Simulation summary

When Ba2AlNbO6 (space group Fm-3m) is calculated with r2SCAN meta-GGA (remark: doubtful), the m_e* is 1.08 m₀.

We ran r2SCAN+D3(BJ) on monoclinic ordered YInSe0.5S2.5 (space group Cm) and found that its m_e* is 0.22 m₀.

When orthorhombic Au2BrCs3 (space group Immm) is calculated with GGA-PBEsol, the m_e* is 0.48 m₀.

When orthorhombic ordered MgSnS0.5Se1.5 (space group Pmm2) is calculated with r2SCAN meta-GGA, the m_e* is 0.26 m₀.

When triclinic ordered BeZn1.5Cd0.5SeSTe (space group P1) is calculated with GGA-PBEsol, the m_e* is 0.16 m₀.

We ran r2SCAN meta-GGA on tetragonal Br6HfRb2 (space group I4/m) (remark: doubtful) and found that its m_e* is 1.59 m₀.

When tetragonal AgCaCsH4 (space group I4mm) is calculated with PBEsol+D3(BJ), the m_e* is 2.56 m₀.

When monoclinic PbTa2O6 (lead metatantalate) (space group C2/m) is calculated with r2SCAN meta-GGA, the m_e* is 1.00 m₀.

We ran GGA-PBEsol on monoclinic ordered Lu2Se2.5S0.5 (space group Pm) and found that its m_e* is 0.56 m₀.

We ran TASK on Ca4MgZnP2As2 (space group Cm) and found that its m_e* is 0.38 m₀.

We ran rSCAN on trigonal Al3As2P (space group P3m1) and found that its m_e* is 0.32 m₀.

When BeZnS2 (space group I-42d) is calculated with GGA-PBEsol, the m_e* is 0.39 m₀.

We ran rVV10 on rhombohedral As4C5 (space group R3c) and found that its m_e* is 1.08 m₀.

We ran SCAN on monoclinic ordered CuAlSe0.5S0.5Te (space group C2) and found that its m_e* is 0.20 m₀.

We ran MVS on BaCa3S4 (space group P4/mmm) and found that its m_e* is 0.44 m₀.

We ran HISS on monoclinic C3N6Y2 (space group C2/m) and found that its m_e* is 0.79 m₀.